Relaxed structures from a DFT study of vanadium (V, which isn't a vacancy) on Mg's site in MgO (Fm-3m)

They can include metastable forms and reference structures, such as a clean host or a free molecule. Learned potentials proposed many of the starting structures, and made any amorphous part.

A periodic cell (Mg79O80V, charge +2, net moment 1 μB), relaxed in HSE06:
160
Lattice="4.2019 8.4039 -8.4039 8.4039 8.4039 4.2019 8.4039 -8.4039 4.2019" pbc="T T T"
Mg 4.201 6.28 -6.256
O 6.288 6.315 -6.318
Mg 6.331 8.404 -6.275
O 8.409 2.087 -4.202
Mg 10.457 2.125 -4.202
O 2.1 4.202 -4.202
Mg 4.2 4.198 -4.195
O 6.298 4.204 -4.205
Mg 8.396 4.207 -4.203
O 10.526 4.184 -4.203
O 4.201 6.318 -4.208
Mg 6.306 6.3 -4.195
O 8.402 6.302 -4.208
Mg 10.501 6.312 -4.204
O 6.287 8.404 -4.213
Mg 8.408 8.404 -4.202
O 10.501 8.404 -4.207
O 8.402 10.507 -4.208
Mg 10.501 10.496 -4.204
O 10.527 12.625 -4.203
O 12.605 0 -2.217
Mg 6.302 0.001 -2.101
O 8.415 0.001 -2.116
Mg 10.476 0.001 -2.072
O 2.086 2.09 -2.086
Mg 4.208 2.105 -2.105
O 6.302 2.1 -2.101
Mg 8.397 2.105 -2.097
O 10.519 2.09 -2.115
Mg 12.605 2.125 -2.054
O 14.692 2.09 -2.116
O 4.198 4.201 -2.096
Mg 6.302 4.202 -2.101
O 8.407 4.201 -2.105
Mg 10.501 4.206 -2.1
O 12.604 4.184 -2.123
Mg 14.707 4.206 -2.098
O 6.302 6.305 -2.101
Mg 8.403 6.301 -2.109
O 10.503 6.301 -2.104
Mg 12.603 6.312 -2.098
O 14.703 6.301 -2.1
Mg 6.302 8.404 -2.101
O 8.401 8.404 -2.112
Mg 10.506 8.404 -2.11
O 12.6 8.404 -2.097
Mg 14.697 8.404 -2.103
O 16.816 8.404 -2.084
Mg 8.403 10.508 -2.109
O 10.503 10.508 -2.104
Mg 12.603 10.496 -2.098
O 14.703 10.508 -2.1
Mg 10.501 12.603 -2.1
O 12.604 12.625 -2.123
Mg 14.708 12.603 -2.098
Mg 8.404 8.404 -0.052
Mg 6.311 -2.103 0
O 8.41 -2.102 -0.001
Mg 10.5 -2.103 0.008
V -0.001 0 0
O 1.985 0 0
Mg 4.253 0.001 0
O 6.313 0.001 -0.002
Mg 8.403 0.001 0.005
O 10.521 0.001 -0.009
Mg 2.147 2.125 0
O 4.195 2.087 0.001
Mg 6.311 2.104 0
O 8.41 2.103 -0.001
Mg 10.5 2.104 0.008
O 12.605 2.087 -0.006
Mg 14.71 2.105 0.007
Mg 4.208 4.207 0.001
O 6.307 4.204 0.004
Mg 8.404 4.198 -0.007
O 10.504 4.202 0
Mg 12.604 4.207 0.007
O 14.702 4.201 -0.003
Mg 16.8 4.198 -0.001
Mg 6.298 6.3 -0.006
O 8.404 6.318 0.006
Mg 10.508 6.301 -0.008
O 12.599 6.302 0.001
Mg 14.698 6.301 0
O 16.813 6.318 0
Mg 18.861 6.28 0
O 10.487 8.404 0.009
Mg 12.605 8.404 -0.004
O 14.695 8.404 0.003
Mg 16.755 8.404 0
O 19.024 8.404 0
Mg 10.508 10.508 -0.008
O 12.599 10.507 0.001
Mg 14.698 10.508 0
Mg 12.605 0.001 0.052
O 4.201 -4.201 2.101
Mg 6.301 -4.198 2.098
O 8.405 -4.22 2.123
Mg 10.507 -4.198 2.1
Mg 4.21 -2.103 2.105
O 6.305 -2.103 2.1
Mg 8.405 -2.091 2.098
O 10.505 -2.103 2.104
Mg 12.605 -2.103 2.109
O 4.192 0.001 2.084
Mg 6.311 0.001 2.103
O 8.409 0.001 2.097
Mg 10.502 0.001 2.11
O 12.608 0.001 2.112
Mg 4.21 2.104 2.105
O 6.305 2.104 2.1
Mg 8.405 2.092 2.098
O 10.505 2.104 2.104
Mg 12.605 2.104 2.109
O 14.706 2.1 2.101
O 4.201 4.202 2.101
Mg 6.301 4.199 2.098
O 8.405 4.221 2.123
Mg 10.507 4.199 2.1
O 12.602 4.204 2.106
Mg 14.706 4.202 2.101
O 16.811 4.204 2.096
O 6.317 6.315 2.116
Mg 8.404 6.28 2.054
O 10.489 6.315 2.116
Mg 12.612 6.3 2.097
O 14.706 6.305 2.101
Mg 16.801 6.3 2.105
O 18.923 6.315 2.086
Mg 10.532 8.404 2.072
O 12.594 8.404 2.116
O 8.403 8.404 2.217
O 8.403 -6.509 4.202
O 10.482 -4.22 4.204
Mg 8.403 -4.128 4.202
O 8.403 -2.09 4.202
Mg 10.507 -2.091 4.204
O 12.606 -2.102 4.209
Mg 8.403 0.001 4.202
O 10.508 0.001 4.208
Mg 12.601 0.001 4.202
O 14.721 0.001 4.214
O 8.403 2.091 4.202
Mg 10.507 2.092 4.204
O 12.606 2.103 4.209
Mg 14.702 2.105 4.195
O 16.808 2.087 4.208
Mg 8.403 4.129 4.202
O 10.482 4.221 4.204
Mg 12.612 4.198 4.203
O 14.711 4.201 4.205
Mg 16.808 4.207 4.195
Mg 10.551 6.28 4.202
O 12.599 6.318 4.203
O 8.403 6.51 4.202
Mg 12.597 -2.103 6.299
Mg 14.677 0.001 6.275
Mg 12.597 2.104 6.299
O 14.721 2.09 6.318
Mg 16.807 2.125 6.256

A periodic cell (Mg79O80V, charge +1, net moment 2 μB), relaxed in HSE06:
160
Lattice="4.2019 8.4039 -8.4039 8.4039 8.4039 4.2019 8.4039 -8.4039 4.2019" pbc="T T T"
Mg 4.2 6.281 -6.281
O 6.297 6.308 -6.309
Mg 6.324 8.406 -6.282
O 8.409 2.094 -4.202
Mg 10.483 2.123 -4.2
O 2.1 4.202 -4.202
Mg 4.201 4.199 -4.198
O 6.301 4.202 -4.203
Mg 8.4 4.206 -4.202
O 10.512 4.197 -4.202
O 4.201 6.311 -4.207
Mg 6.305 6.301 -4.199
O 8.402 6.304 -4.204
Mg 10.504 6.307 -4.203
O 6.294 8.404 -4.208
Mg 8.407 8.404 -4.2
O 10.503 8.404 -4.204
O 8.402 10.505 -4.205
Mg 10.504 10.502 -4.203
O 10.512 12.612 -4.202
O 12.608 14.766 -4.199
O 12.608 -0.002 -2.16
Mg 6.302 0 -2.101
O 8.41 0.001 -2.11
Mg 10.486 0.001 -2.082
O 2.095 2.095 -2.095
Mg 4.204 2.104 -2.103
O 6.302 2.1 -2.101
Mg 8.4 2.104 -2.098
O 10.511 2.095 -2.106
Mg 12.605 2.12 -2.083
O 14.7 2.096 -2.108
O 4.2 4.202 -2.099
Mg 6.302 4.202 -2.101
O 8.405 4.202 -2.102
Mg 10.502 4.206 -2.099
O 12.605 4.197 -2.109
Mg 14.708 4.206 -2.099
O 6.302 6.304 -2.101
Mg 8.403 6.303 -2.104
O 10.503 6.303 -2.101
Mg 12.604 6.307 -2.101
O 14.706 6.303 -2.1
Mg 6.302 8.404 -2.101
O 8.401 8.404 -2.104
Mg 10.505 8.404 -2.105
O 12.602 8.404 -2.099
Mg 14.702 8.404 -2.102
O 16.813 8.404 -2.092
Mg 8.403 10.506 -2.104
O 10.503 10.505 -2.101
Mg 12.605 10.502 -2.101
O 14.706 10.506 -2.1
Mg 10.502 12.602 -2.1
O 12.605 12.611 -2.108
Mg 14.708 12.603 -2.098
Mg 6.305 -2.101 0
O 8.406 -2.1 -0.001
Mg 10.502 -2.102 0.004
V -0.001 0 0
O 2.04 -0.002 0.003
Mg 4.224 0 0
O 6.306 0 -0.002
Mg 8.402 0.001 0.003
O 10.514 0 -0.006
Mg 12.605 0 0.023
Mg 2.119 2.12 0
O 4.195 2.093 0
Mg 6.305 2.102 0
O 8.406 2.101 -0.001
Mg 10.502 2.103 0.004
O 12.605 2.093 -0.006
Mg 14.708 2.104 0.003
Mg 4.204 4.205 0
O 6.304 4.202 0.001
Mg 8.403 4.2 -0.003
O 10.504 4.202 0
Mg 12.605 4.205 0.003
O 14.705 4.202 -0.001
Mg 16.804 4.2 0
Mg 6.3 6.3 -0.003
O 8.403 6.311 0.006
Mg 10.506 6.302 -0.004
O 12.602 6.304 0.001
Mg 14.703 6.303 0
O 16.813 6.311 0
Mg 18.89 6.284 0
Mg 8.403 8.405 -0.023
O 10.494 8.404 0.006
Mg 12.606 8.404 -0.003
O 14.702 8.404 0.002
Mg 16.785 8.405 0
O 18.968 8.407 -0.003
Mg 10.506 10.507 -0.004
O 12.602 10.505 0.001
Mg 14.703 10.506 0
O 4.201 -4.201 2.101
Mg 6.3 -4.198 2.098
O 8.404 -4.207 2.108
Mg 10.507 -4.198 2.1
Mg 4.205 -2.103 2.103
O 6.303 -2.101 2.1
Mg 8.404 -2.097 2.101
O 10.505 -2.101 2.101
Mg 12.605 -2.101 2.104
O 4.196 0.001 2.092
Mg 6.306 0 2.102
O 8.406 0 2.099
Mg 10.503 0 2.105
O 12.607 0 2.104
Mg 4.205 2.104 2.103
O 6.303 2.102 2.1
Mg 8.404 2.098 2.101
O 10.505 2.102 2.101
Mg 12.605 2.102 2.104
O 14.706 2.101 2.101
O 4.201 4.202 2.101
Mg 6.301 4.199 2.099
O 8.404 4.208 2.109
Mg 10.506 4.198 2.099
O 12.604 4.203 2.102
Mg 14.706 4.203 2.101
O 16.808 4.203 2.099
O 6.309 6.308 2.108
Mg 8.403 6.285 2.083
O 10.498 6.309 2.106
Mg 12.608 6.301 2.098
O 14.706 6.305 2.101
Mg 16.804 6.301 2.103
O 18.914 6.309 2.095
Mg 10.522 8.404 2.082
O 12.598 8.404 2.11
O 8.401 8.407 2.161
O 8.401 -6.362 4.199
Mg 8.403 -4.178 4.202
O 10.496 -4.207 4.202
O 8.403 -2.099 4.202
Mg 10.504 -2.097 4.203
O 12.606 -2.1 4.205
Mg 8.403 0 4.202
O 10.506 0 4.205
Mg 12.601 0 4.2
O 14.714 0 4.208
O 8.403 2.099 4.202
Mg 10.505 2.098 4.203
O 12.606 2.101 4.204
Mg 14.704 2.104 4.199
O 16.807 2.094 4.207
Mg 8.403 4.179 4.202
O 10.497 4.208 4.202
Mg 12.608 4.199 4.202
O 14.707 4.202 4.203
Mg 16.807 4.206 4.198
Mg 10.526 6.281 4.2
O 12.6 6.311 4.202
Mg 12.601 -2.103 6.301
Mg 14.685 -0.001 6.282
Mg 12.602 2.104 6.301
O 14.712 2.096 6.309
Mg 16.809 2.123 6.281

A periodic cell (Mg79O80V, net moment 3 μB), relaxed in HSE06:
160
Lattice="4.2019 8.4039 -8.4039 8.4039 8.4039 4.2019 8.4039 -8.4039 4.2019" pbc="T T T"
Mg 4.201 6.3 -6.3
O 6.301 6.305 -6.304
Mg 6.305 8.404 -6.3
O 8.406 8.404 -6.3
O 8.4 2.104 -4.202
Mg 10.501 2.105 -4.202
O 2.1 4.202 -4.202
Mg 4.201 4.202 -4.201
O 6.302 4.203 -4.202
Mg 8.402 4.203 -4.202
O 10.502 4.206 -4.202
O 4.201 6.301 -4.199
Mg 6.302 6.304 -4.201
O 8.402 6.304 -4.202
Mg 10.503 6.304 -4.202
O 6.304 8.404 -4.199
Mg 8.403 8.404 -4.201
O 10.504 8.404 -4.201
O 8.402 10.505 -4.202
Mg 10.503 10.504 -4.202
O 10.502 12.603 -4.202
Mg 6.302 0 -2.101
O 8.4 0 -2.099
Mg 10.501 0 -2.098
O 12.605 0 -2.065
O 2.099 2.1 -2.099
Mg 4.202 2.101 -2.1
O 6.302 2.102 -2.101
Mg 8.402 2.101 -2.101
O 10.505 2.1 -2.102
Mg 12.605 2.105 -2.098
O 14.705 2.1 -2.102
O 4.201 4.202 -2.1
Mg 6.302 4.202 -2.101
O 8.403 4.202 -2.101
Mg 10.504 4.203 -2.101
O 12.605 4.206 -2.099
Mg 14.706 4.203 -2.101
O 6.302 6.303 -2.101
Mg 8.403 6.302 -2.102
O 10.504 6.304 -2.101
Mg 12.605 6.304 -2.1
O 14.706 6.304 -2.101
Mg 16.806 6.304 -2.101
Mg 6.302 8.404 -2.101
O 8.404 8.404 -2.102
Mg 10.505 8.404 -2.101
O 12.606 8.404 -2.101
Mg 14.705 8.404 -2.102
Mg 8.403 10.507 -2.102
O 10.504 10.505 -2.101
Mg 12.605 10.504 -2.1
O 14.706 10.505 -2.101
Mg 16.806 10.505 -2.101
Mg 10.504 12.605 -2.101
O 12.605 12.603 -2.099
Mg 14.706 12.605 -2.101
Mg 6.303 -2.102 0
O 8.403 -2.1 -0.001
Mg 10.504 -2.1 0.001
V -0.001 0.001 0
O 2.136 0.001 0
Mg 4.21 0.001 0.001
O 6.303 0 0.001
Mg 8.402 0 0.001
O 10.502 0 0.003
Mg 12.605 0 0.009
Mg 2.103 2.105 0
O 4.204 2.104 0.001
Mg 6.303 2.103 0
O 8.403 2.101 -0.001
Mg 10.504 2.101 0.001
O 12.605 2.104 0.003
Mg 14.705 2.101 0.001
Mg 4.202 4.203 0.001
O 6.303 4.203 0
Mg 8.404 4.202 -0.001
O 10.504 4.202 0
Mg 12.605 4.203 0.001
O 14.706 4.202 0
Mg 16.806 4.202 0
Mg 6.303 6.304 -0.001
O 8.403 6.301 -0.003
Mg 10.504 6.304 -0.001
O 12.605 6.304 0.001
Mg 14.705 6.302 0
O 16.804 6.301 0
Mg 18.905 6.3 0
Mg 8.404 8.404 -0.009
O 10.507 8.404 -0.003
Mg 12.606 8.404 0
O 14.705 8.404 0
Mg 16.798 8.404 0
O 18.872 8.404 0
Mg 10.504 10.505 -0.001
O 12.605 10.505 0.001
Mg 14.705 10.507 0
O 4.201 -4.201 2.101
Mg 6.303 -4.201 2.101
O 8.403 -4.198 2.099
Mg 10.504 -4.201 2.102
Mg 4.202 -2.1 2.101
O 6.303 -2.1 2.101
Mg 8.403 -2.1 2.1
O 10.504 -2.1 2.102
Mg 12.605 -2.102 2.102
Mg 6.303 0 2.102
O 8.403 0 2.102
Mg 10.503 0.001 2.102
O 12.605 0 2.102
Mg 4.202 2.101 2.101
O 6.303 2.101 2.101
Mg 8.403 2.101 2.1
O 10.504 2.101 2.102
Mg 12.605 2.103 2.102
O 14.706 2.102 2.101
O 4.201 4.202 2.101
Mg 6.303 4.202 2.101
O 8.403 4.199 2.099
Mg 10.504 4.202 2.102
O 12.605 4.203 2.102
Mg 14.706 4.202 2.101
O 16.807 4.203 2.101
O 6.304 6.305 2.102
Mg 8.403 6.3 2.098
O 10.503 6.305 2.103
Mg 12.606 6.304 2.102
O 14.706 6.303 2.101
Mg 16.806 6.304 2.101
O 18.909 6.305 2.1
O 8.403 8.404 2.066
Mg 10.507 8.404 2.098
O 12.608 8.404 2.099
O 8.403 -6.267 4.202
Mg 8.403 -4.192 4.202
O 10.506 -4.198 4.202
O 8.403 -2.099 4.202
Mg 10.505 -2.1 4.202
O 12.606 -2.1 4.202
Mg 8.403 0.001 4.202
O 10.504 0 4.202
Mg 12.605 0.001 4.201
O 14.704 0 4.199
O 8.403 2.1 4.202
Mg 10.505 2.101 4.202
O 12.606 2.101 4.202
Mg 14.707 2.101 4.201
O 16.807 2.104 4.199
Mg 8.403 4.193 4.202
O 10.506 4.199 4.202
Mg 12.606 4.202 4.203
O 14.707 4.202 4.202
Mg 16.807 4.203 4.201
O 8.403 6.268 4.202
Mg 10.507 6.3 4.202
O 12.608 6.301 4.203
O 12.602 0 6.301
Mg 14.703 0 6.3
O 14.707 2.1 6.304
Mg 16.807 2.105 6.3

A periodic cell (Mg79O80V, charge +2, net moment 1 μB), relaxed in DD-r2SCAN (33.3% exact exchange):
160
Lattice="4.1658 8.3316 -8.3316 8.3316 8.3316 4.1658 8.3316 -8.3316 4.1658" pbc="T T T"
O 6.234 6.26 -6.263
Mg 4.165 6.223 -6.201
Mg 6.279 8.332 -6.219
O 8.337 2.069 -4.166
Mg 10.367 2.108 -4.166
O 10.435 4.148 -4.167
O 2.082 4.166 -4.165
Mg 4.164 4.161 -4.159
O 6.244 4.168 -4.169
Mg 8.324 4.17 -4.166
Mg 6.252 6.245 -4.158
O 8.33 6.247 -4.172
O 4.165 6.262 -4.171
Mg 10.411 6.257 -4.167
O 6.233 8.332 -4.176
Mg 8.336 8.332 -4.165
O 10.411 8.332 -4.171
O 8.33 10.416 -4.172
Mg 10.411 10.406 -4.167
O 10.435 12.515 -4.167
O 12.497 0 -2.196
Mg 6.248 0 -2.082
O 8.342 0 -2.097
Mg 10.384 0 -2.052
O 2.068 2.071 -2.068
Mg 4.172 2.086 -2.087
O 6.248 2.082 -2.082
Mg 8.324 2.086 -2.078
O 10.428 2.071 -2.097
O 14.566 2.072 -2.097
O 12.495 4.148 -2.104
O 4.162 4.164 -2.078
Mg 6.248 4.166 -2.082
O 8.334 4.164 -2.087
Mg 10.41 4.17 -2.081
Mg 14.581 4.17 -2.079
Mg 8.331 6.246 -2.09
O 10.413 6.246 -2.085
O 14.577 6.246 -2.082
O 6.248 6.25 -2.082
Mg 12.495 6.257 -2.08
Mg 6.248 8.332 -2.082
O 8.329 8.332 -2.093
Mg 10.416 8.332 -2.091
O 12.492 8.332 -2.079
Mg 14.571 8.332 -2.084
O 16.671 8.332 -2.066
Mg 8.331 10.417 -2.09
O 10.413 10.417 -2.085
Mg 12.495 10.406 -2.08
O 14.577 10.417 -2.082
Mg 10.41 12.493 -2.081
O 12.495 12.515 -2.104
Mg 14.581 12.493 -2.079
Mg 12.497 2.108 -2.036
Mg 6.256 -2.085 0.001
O 8.337 -2.084 -0.001
Mg 10.41 -2.086 0.009
V -0.001 0 0
O 1.969 0 0
Mg 4.215 0 0.001
O 6.258 0 -0.002
Mg 8.33 0 0.005
O 10.43 0 -0.008
Mg 12.496 0 0.05
Mg 2.129 2.108 0.001
O 4.16 2.069 0.001
Mg 6.256 2.085 0.001
O 8.337 2.084 -0.001
Mg 10.41 2.086 0.009
O 12.496 2.069 -0.005
Mg 14.584 2.086 0.007
Mg 4.172 4.17 0.001
O 6.252 4.168 0.004
Mg 8.332 4.161 -0.006
O 10.414 4.166 0
Mg 12.496 4.17 0.007
O 14.575 4.164 -0.003
Mg 16.656 4.161 0
Mg 6.244 6.245 -0.006
Mg 10.418 6.246 -0.008
O 12.491 6.247 0.001
Mg 14.572 6.246 0
Mg 18.699 6.223 0
O 8.331 6.262 0.006
O 16.668 6.263 0
Mg 8.331 8.332 -0.049
O 10.398 8.332 0.009
Mg 12.497 8.332 -0.005
O 14.57 8.332 0.003
Mg 16.613 8.332 0
O 18.859 8.332 0
Mg 10.418 10.417 -0.008
O 12.491 10.416 0.001
Mg 14.572 10.417 0
Mg 8.331 6.223 2.036
O 4.165 -4.166 2.083
Mg 6.246 -4.162 2.08
O 8.332 -4.183 2.104
Mg 10.417 -4.162 2.082
Mg 4.174 -2.086 2.087
O 6.251 -2.085 2.083
Mg 8.333 -2.074 2.081
O 10.415 -2.085 2.086
Mg 12.497 -2.085 2.091
O 4.157 0 2.067
Mg 6.257 0 2.085
O 8.336 0 2.08
Mg 10.412 0 2.092
O 12.499 0 2.093
Mg 4.174 2.086 2.087
O 6.251 2.085 2.083
Mg 8.333 2.075 2.081
O 10.415 2.085 2.086
Mg 12.497 2.085 2.091
O 14.58 2.082 2.083
O 4.165 4.166 2.083
Mg 6.246 4.162 2.08
O 8.332 4.183 2.104
Mg 10.417 4.162 2.082
O 12.493 4.168 2.088
Mg 14.58 4.166 2.083
O 16.666 4.168 2.079
Mg 12.504 6.245 2.079
Mg 16.656 6.245 2.088
O 6.262 6.26 2.098
O 10.399 6.26 2.098
O 14.58 6.25 2.083
O 18.76 6.26 2.069
Mg 10.444 8.332 2.053
O 12.486 8.332 2.098
O 8.331 8.332 2.197
O 8.331 -6.447 4.166
O 10.393 -4.183 4.168
Mg 8.331 -4.097 4.166
O 8.331 -2.074 4.166
Mg 10.416 -2.074 4.168
O 12.498 -2.084 4.172
Mg 8.331 0 4.166
O 10.417 0 4.171
Mg 12.492 0 4.166
O 14.594 0 4.177
O 8.331 2.074 4.166
Mg 10.416 2.075 4.168
O 12.498 2.084 4.172
Mg 14.575 2.086 4.159
O 16.663 2.069 4.172
Mg 8.331 4.097 4.166
O 10.393 4.183 4.168
Mg 12.504 4.161 4.167
O 14.584 4.164 4.17
Mg 16.663 4.17 4.159
Mg 10.461 6.223 4.166
O 12.491 6.263 4.167
O 8.331 6.447 4.166
Mg 12.488 -2.086 6.245
Mg 14.549 0 6.219
Mg 12.488 2.086 6.245
Mg 16.663 2.108 6.202
O 14.594 2.072 6.264

A periodic cell (Mg79O80V, charge +1, net moment 2 μB), relaxed in DD-r2SCAN (33.3% exact exchange):
160
Lattice="4.1658 8.3316 -8.3316 8.3316 8.3316 4.1658 8.3316 -8.3316 4.1658" pbc="T T T"
O 6.242 6.254 -6.253
O 8.33 4.166 -6.248
Mg 4.163 6.226 -6.225
Mg 8.334 6.247 -6.245
Mg 6.27 8.333 -6.225
Mg 8.335 10.417 -6.246
V 12.496 0 -4.165
O 8.335 2.076 -4.165
Mg 10.39 2.106 -4.163
Mg 4.165 4.162 -4.161
O 6.246 4.166 -4.166
Mg 8.327 4.169 -4.165
O 10.42 4.161 -4.165
Mg 12.496 4.187 -4.165
Mg 6.25 6.246 -4.161
O 8.329 6.249 -4.167
O 4.165 6.255 -4.169
Mg 10.413 6.252 -4.165
O 12.496 6.25 -4.165
O 6.24 8.332 -4.17
Mg 8.334 8.332 -4.163
O 10.412 8.332 -4.167
Mg 12.496 8.332 -4.165
O 8.329 10.414 -4.167
Mg 10.413 10.411 -4.165
O 12.496 10.413 -4.165
O 10.42 12.502 -4.165
Mg 12.496 12.476 -4.165
O 12.498 14.634 -4.163
Mg 6.247 0 -2.082
O 8.336 0 -2.09
Mg 10.393 0 -2.061
O 12.498 -0.001 -2.136
O 2.076 2.077 -2.076
Mg 4.168 2.085 -2.084
O 6.247 2.082 -2.082
Mg 8.327 2.085 -2.079
O 10.42 2.077 -2.087
Mg 12.496 2.104 -2.061
O 14.573 2.078 -2.088
O 4.163 4.166 -2.081
Mg 6.247 4.166 -2.082
O 8.332 4.166 -2.083
Mg 10.411 4.17 -2.08
O 12.496 4.161 -2.089
Mg 14.581 4.17 -2.079
O 16.662 4.166 -2.082
O 6.247 6.25 -2.082
Mg 8.33 6.248 -2.085
O 10.412 6.249 -2.082
O 14.579 6.249 -2.081
Mg 16.658 6.246 -2.084
Mg 12.496 6.252 -2.082
O 8.329 8.332 -2.085
Mg 10.414 8.332 -2.085
O 12.494 8.332 -2.08
Mg 14.575 8.332 -2.083
O 16.667 8.332 -2.074
Mg 8.33 10.415 -2.085
O 10.412 10.415 -2.082
Mg 12.496 10.411 -2.082
O 14.579 10.415 -2.081
Mg 16.658 10.417 -2.084
Mg 10.41 12.493 -2.08
O 12.496 12.502 -2.089
Mg 14.581 12.493 -2.079
O 10.413 -4.166 0.001
Mg 6.25 -2.083 0.001
O 8.333 -2.082 0
Mg 10.411 -2.085 0.005
O 2.028 -0.001 0.002
Mg 4.185 0 0.001
O 6.25 0 -0.001
Mg 8.329 0 0.005
O 10.422 0 -0.004
Mg 12.496 0 0.022
Mg 2.102 2.104 0.001
O 4.159 2.076 0.001
Mg 6.25 2.083 0.001
O 8.333 2.083 0
Mg 10.411 2.085 0.005
O 12.496 2.076 -0.004
Mg 14.581 2.086 0.005
Mg 4.168 4.169 0.001
O 6.249 4.166 0.002
Mg 8.33 4.163 -0.002
O 10.413 4.166 0.001
Mg 12.496 4.169 0.004
O 14.578 4.166 0
Mg 16.659 4.163 0.001
Mg 6.245 6.246 -0.003
Mg 10.415 6.247 -0.003
O 12.494 6.249 0.002
Mg 14.576 6.248 0.001
Mg 18.724 6.228 0.001
O 8.33 6.256 0.006
O 16.667 6.256 0.001
Mg 8.33 8.332 -0.02
O 10.405 8.332 0.006
Mg 12.498 8.332 -0.003
O 14.576 8.332 0.003
Mg 16.641 8.332 0.001
O 18.799 8.333 0
Mg 10.416 10.416 -0.003
O 12.494 10.414 0.002
Mg 14.576 10.415 0.001
Mg 6.246 -4.162 2.081
O 8.331 -4.17 2.091
Mg 10.416 -4.161 2.082
O 6.248 -2.083 2.083
Mg 8.331 -2.079 2.084
O 10.414 -2.083 2.084
Mg 12.496 -2.083 2.087
O 4.16 0 2.076
Mg 6.251 0 2.085
O 8.333 0 2.082
Mg 10.412 0 2.087
O 12.498 0 2.087
Mg 14.579 0 2.084
O 6.248 2.083 2.083
Mg 8.331 2.08 2.084
O 10.414 2.083 2.084
Mg 12.496 2.084 2.087
O 14.579 2.082 2.084
Mg 6.246 4.162 2.081
O 8.331 4.171 2.091
Mg 10.416 4.162 2.082
O 12.495 4.166 2.085
Mg 14.579 4.166 2.084
O 16.663 4.166 2.083
Mg 8.33 6.228 2.063
Mg 12.5 6.246 2.081
O 14.579 6.25 2.084
Mg 16.658 6.246 2.086
O 6.254 6.254 2.09
O 10.407 6.255 2.089
O 18.75 6.255 2.078
O 8.329 8.333 2.138
Mg 10.434 8.332 2.063
O 12.49 8.332 2.092
O 8.329 -6.303 4.165
O 10.406 -4.171 4.167
Mg 10.413 -2.079 4.167
O 12.497 -2.082 4.169
O 10.415 0 4.169
Mg 12.492 0 4.165
O 14.586 0 4.172
Mg 10.413 2.08 4.167
O 12.497 2.083 4.169
Mg 14.577 2.086 4.163
O 16.662 2.076 4.171
O 10.406 4.171 4.167
Mg 12.5 4.162 4.167
O 14.58 4.166 4.168
Mg 16.662 4.169 4.163
Mg 10.436 6.226 4.165
O 12.491 6.255 4.167
Mg 14.556 -0.002 6.227
Mg 16.664 2.106 6.227
O 14.585 2.078 6.255
